crystal, system, theory, remark, interlayer spacing between the facing atomic planes [Å]
bilayer of GaSe-type Ga2SSe (S-Ga-Ga-Se from the bottom) on GaSe in AbbA BccB stacking, "registry given bottom first, anions in caps, strained to a shared lattice constant a", optB86b-vdW, not checked against measurements; sensitive to the choice of valence shells, 3.151